Ti3Rh2Cu2Al in Pmm2, no. 25, ε_biax = +2.4% in the (001) plane, all other strains zero | MACE-MPA-0 (machine-learned potential) | energy relative to the unstrained cell: 13.66 meV/atom | mean in-plane stress, positive in tension: 5.826 GPa
L21 FeCo2Ge, (110) in-plane biaxial strain of -3% | SevenNet-l3i5 (machine-learned potential) | energy relative to the unstrained cell: 16.11 meV/atom | mean in-plane stress, positive in tension: -8.049 GPa
Mg7Zn in P-6m2, +1% uniaxial strain along [1-100] | DFT (PBEsol) | energy relative to the unstrained cell: 0.422 meV/atom | uniaxial stress, positive in tension: 0.682 GPa
InGaAl3P5 in R3m, no. 160, (0001) in-plane biaxial strain of +1.2% | PET-MAD-S 1.6 (machine-learned potential) | energy relative to the unstrained cell: 3.225 meV/atom | mean in-plane stress, positive in tension: 1.963 GPa
CuInTe2 in Pmn21, +3% biaxial strain in the (001) plane | PET-OMAD-S (machine-learned potential) | energy relative to the unstrained cell: 6.597 meV/atom | mean in-plane stress, positive in tension: 1.183 GPa
CsLaSTe in R3m, -3.6% biaxial strain in the (0001) plane | DFT (PBEsol) | energy relative to the unstrained cell: 19.79 meV/atom | mean in-plane stress, positive in tension: -2.420 GPa
Mg3Y2Co2 in Cmmm, no. 65, +3.6% shear, axes [100] and [010] | PET-OMat-S (machine-learned potential) | energy relative to the unstrained cell: 2.821 meV/atom | shear stress: 1.157 GPa
silicon ditelluride (SiTe2) in Pa-3, no. 205, uniaxially strained by -0.8% along [111] | PET-OMAD-S (machine-learned potential) | energy relative to the unstrained cell: 0.145 meV/atom | uniaxial stress, positive in tension: -0.217 GPa
Pt3Ag7 in C2/m, +1.5% biaxial strain in the (001) plane, other dimensions held | PET-OMAD-S (machine-learned potential) | energy relative to the unstrained cell: 6.786 meV/atom | mean in-plane stress, positive in tension: 4.329 GPa
YHf2Al4 in I4/mmm, +1.6% biaxial strain in the (001) plane, other dimensions held | MACE-MPA-0 (machine-learned potential) | energy relative to the unstrained cell: 7.043 meV/atom | mean in-plane stress, positive in tension: 3.403 GPa
C7H4Cl2O in P21, -3% biaxial strain in the (001) plane | rVV10 | energy relative to the unstrained cell: 1.104 meV/atom | mean in-plane stress, positive in tension: -0.503 GPa
Sr3MnN3 in P6_3/m, no. 176, ε_biax = +1% in the (0001) plane, all other strains zero | PET-OMat-S (machine-learned potential) | energy relative to the unstrained cell: 1.000 meV/atom | mean in-plane stress, positive in tension: 0.779 GPa